1. gallium nitride, substitutional Fe impurity at the Ga site complexed with a substitutional Cd impurity at the Ga site, charge -1, spin 5/2, about Cs symmetry, nucleus: Ga with 4 N at 1.90 to 1.95 Å, 3.24 Å from the atom with the most spin, mean of 2 alike: r2SCAN on HSE06 geometries ⁶⁹Ga nuclear quadrupole coupling eQV_zz/h -11.3 MHz, spin density integrated over the atom's Voronoi cell 0.010 electrons